DFT results

rhombohedral CB4Cl6O (R3m), +1.5% [0001]/[11-20] shear strain / HSE06+D3 (remark: doubtful: two programs disagree under rVV10) / electron effective mass 2.54 m_0
monoclinic CH7P7O4 (Pc), +1% biaxial strain parallel to (100) / r2SCAN+D3(BJ) / electron effective mass 2.45 m_0
PTlF6 (R-3) / TASK (remark: doubtful) / electron effective mass 0.81 m_0
2H-WTe2 (P63/mmc), at 1 GPa / LAK / electron effective mass 0.42 m_0
tetragonal BaCdAsF (P4/nmm), -1.5% strain applied along the [001] axis / DFT (PBEsol) / electron effective mass 0.24 m_0
C6Al2Cl10N2S4 (P-1) / r2SCAN+rVV10 (remark: doubtful) / electron effective mass 2.00 m_0
C8H8Br4 (P21/c) / HSE06+D3(BJ) (remark: doubtful) / electron effective mass 2.08 m_0
hexagonal LiAlO2 (P63/mmc), at 8 GPa / r2SCAN meta-GGA / electron effective mass 0.54 m_0
monoclinic Cu2HgSiSeS2Te (Cm), +1% strain applied along the [001] axis / r2SCAN+D3(BJ)+SOC (remark: doubtful) / electron effective mass 0.15 m_0
tetragonal RbKCdO2 (I4mm), +1.5% biaxial strain parallel to (001) / mBEEF / electron effective mass 0.73 m_0
trigonal PoAsBr (P3m1) / rev-vdW-DF2 (remark: doubtful: the gap is so narrow that the bands may be inverted) / electron effective mass 0.23 m_0
CdSnSi2O6 (R-3) / r2SCAN+rVV10 / electron effective mass 1.02 m_0
rhombohedral Y3ScO6 (R3), -1.6% strain applied along the [0001] axis / AK13 / electron effective mass 2.61 m_0
monoclinic GeS2 (P21/c), keeping the SiS2 lattice / r2SCAN+D3(BJ) / electron effective mass 0.64 m_0
hexagonal ZnS (P63mc), at 5 GPa / DFT (PBEsol) / electron effective mass 0.18 m_0 [experiment: ZnS (hexagonal (C6v)) at ambient pressure: electron mass 0.28 m_e (single crystal)]
33R-SiC (R3m) / r2SCAN meta-GGA / electron effective mass 0.47 m_0 [experiment: SiC (α, P63mc): electron mass 0.6 m_e (averaged effective mass)]
tetragonal Rb4WO5 (I4), keeping the Cs4WO5 lattice / HSE06 hybrid DFT / electron effective mass 0.61 m_0
SrSc2HfO6 (R-3) / r2SCAN meta-GGA (remark: doubtful) / electron effective mass 1.54 m_0
monoclinic SnTeS4 (P2/m), +3% [100]/[010] shear strain / rev-vdW-DF2 / electron effective mass 0.37 m_0
RuC4O4 (Ibam) / rev-vdW-DF2 (remark: doubtful) / electron effective mass 1.66 m_0
NaLuCo4O8 (F-43m) / rSCAN / electron effective mass 0.92 m_0
Sr2TeSe2 (I4/mmm), at 1 GPa / HSE06 hybrid DFT / electron effective mass 0.31 m_0
Mg3La2LuN3O3 (C2/m) / DFT (PBEsol) / electron effective mass 0.30 m_0
monoclinic ordered Cs0.5Na0.5IO3 (Pm) / LMBJ / electron effective mass 0.69 m_0
KScTe2 (R-3m) / HSE12 / electron effective mass 0.56 m_0
hexagonal BaHTeI (P63mc) / r2SCAN meta-GGA / electron effective mass 0.71 m_0
monoclinic ordered Al0.6Ga0.4P0.4As0.6 (Cm) / r2SCAN meta-GGA (remark: doubtful) / electron effective mass 0.33 m_0
hexagonal Bi2Si3O9 (P63/m) / r2SCAN meta-GGA / electron effective mass 0.85 m_0
CaAg2SnSe4 (I-42m), on the lattice of CaAg2SnS4 / PBEsol+D3 / electron effective mass 0.16 m_0
hexagonal SnZnSSe (P63mc) / HSE06 hybrid DFT / electron effective mass 0.75 m_0
beta-acetonitrile (C2H3N) / PBEsol+D3 / electron effective mass 1.44 m_0
Y2O2Te (I4/mmm), +2% biaxial strain in the (110) plane / r2SCAN meta-GGA (remark: doubtful) / electron effective mass 1.63 m_0